Calculated properties

r²SCAN run on amorphous InGaZnO4 of low density (5.53 g/cm³), In atom (with a share of the trapped electrons; neighbours O at 2.08, 2.12, 2.29 and 2.45 Å; nearest metal In at 2.75 Å; 1.55 Å from the defect) at an O vacancy (charge 0; the missing O was bonded to 2 In and 1 Ga; nearest metals In at 1.5 Å, In at 2.0 Å, Ga at 2.9 Å, Ga at 3.2 Å and In at 3.2 Å) (remark: not checked against measurements; a learned potential made the glass; with the core hole its sign may differ) finished: initial-state In 1s core-level binding energy shift relative to the In average in the defect-free film = 0.26 eV, initial-state In 1s core-level binding energy shift relative to the same atom in the defect-free structure = 0.44 eV